formula; space group; system; theory; remark; result
TaSi2; P6222; Li migration by the interstitial mechanism; PBEsol on r²SCAN geometries; not checked against measurements; "migration barrier (along [100]) 1.36 eV; migration barrier (in all three dimensions) 1.66 eV; solution energy at the highest saddle (against bulk Li) 4.03 eV"
diffusion of the Si vacancy in bulk CoSi2; -; -; r²SCAN+rVV10; the same calculation in r2SCAN missed its lab check; migration barrier 1.93 eV
titanium nitride (TiN); No. 225; vacancy-mediated platinum diffusion, on N's site, paired with a vacancy of N; optB86b-vdW on r²SCAN geometries; "not checked against measurements; activation energies built on it missed their lab check"; "migration barrier (in all three dimensions) 3.42 eV; top of the highest hop in which the guest moves (above the lowest guest-vacancy pair) 1.87 eV"
nickel monosilicide (NiSi); No. 62; interstitial aluminum (Al_i) diffusion, axes b < a < c; optB86b-vdW on r²SCAN geometries; not checked against measurements; "migration barrier (along [010]) 1.50 eV; migration barrier (within the (100) plane) 1.74 eV; migration barrier (in all three dimensions) 1.92 eV; solution energy at the highest saddle (against bulk Al) 3.64 eV; energy of the true interstitial above the lowest form, where it takes a host atom's site 0.78 eV; migration barrier as a true interstitial, never resting on a host atom's site 0.95 eV"
Al6Re; Cmcm; Al-Re divacancy; r2SCAN meta-GGA; "this method missed its lab check on diffusion in compounds; a lower path may exist; may depend on the cell's size; uses lower magnetic states in which it wasn't relaxed"; "migration barrier (along c) 2.91 eV; activation energy of diffusion, formation plus migration (along c, stoichiometric crystal at 300 °C) 4.83 eV"
adsorbed Al atom on the mixed Al–Sc termination of L1_2-ordered Al3Sc(100); -; ideal cut, lowest-energy termination; RPBE; the same calculation in r2SCAN missed its lab check on pure metals' adatoms; "migration barrier 0.19 eV; activation energy of diffusion, formation plus migration (stoichiometric crystal at 300 °C) 1.31 eV"
diffusion of the As interstitial or interstitialcy in bulk diamond-cubic Si; -; charge 0; r2SCAN meta-GGA; not checked against measurements; migration barrier 0.16 eV
HZO (HfZrO4); No. 7; interstitial titanium (Ti_i) diffusion, an ordered alloy, path: the lowest for long-range travel along one line, charge +2; HSE06 hybrid DFT; "depends on the cell's size; a change of spin could lower the barrier; not checked against measurements"; migration barrier 2.93 eV
hafnium silicate (HfSiO4); No. 141; interstitial copper (Cu_i) diffusion, path: the lowest for long-range travel along one line, charge +2; DFT (PBEsol); not checked against measurements; "migration barrier 0.27 eV; migration volume (positive if pressure raises the barrier) 0.5 Å³"
tantalum (Ta); No. 229; vacancy-mediated molybdenum diffusion, on Ta's site, paired with a vacancy of Ta; r2SCAN meta-GGA; not checked against measurements; "migration barrier (in all three dimensions) 1.32 eV; top of the highest hop in which the guest moves (above the lowest guest-vacancy pair) 1.32 eV; solute-vacancy binding energy (positive if they attract) 0.09 eV"
ruthenium aluminide (RuAl); No. 221; vacancy-mediated titanium diffusion, on Al's site, paired with a vacancy of Al; PBEsol on r²SCAN geometries; "not checked against measurements; activation energies built on it missed their lab check"; "migration barrier (in all three dimensions) 3.33 eV; top of the highest hop in which the guest moves (above the lowest guest-vacancy pair) 3.33 eV"
niobium carbide (NbC); No. 225; vacancy-mediated copper diffusion, on C's site, paired with a vacancy of C; HSE06 on r²SCAN geometries; "not checked against measurements; a hybrid on so coarse a k-mesh is unreliable in a metal; activation energies built on it missed their lab check"; migration barrier (in all three dimensions) 2.67 eV